First-principles data

| compound | space group | method | result |
|---|---|---|---|
| MnAl15W8O48 | C2, monoclinic | HSE06 hybrid DFT | calculated E_gap 2.52 eV |
| Bi4Nb2O11 | P-1 | HSE06 hybrid DFT | calculated E_gap 3.49 eV |
| Na2SiO3 | Cmc21, orthorhombic | r2SCAN meta-GGA | net magnetization 0.00 μB/atom |
| AlIr2O6 | P321, trigonal | r2SCAN meta-GGA | mean atomic volume 9.9 A^3/atom |
| AgSc7B24O48 | C2, monoclinic | PBE0 | formation energy -2.67 eV/atom |
| ordered PdIn0.5Al0.5 | P4/mmm, tetragonal | r2SCAN meta-GGA | incompressibility 146 GPa |
| Ag2CuTaTe4 | P-42m, tetragonal | r2SCAN meta-GGA | high-frequency dielectric constant ε_∞ (r2SCAN) 6.99 |
| Li8Ta7MoO24 | Cm, monoclinic | r2SCAN meta-GGA | calculated E_gap 0.80 eV |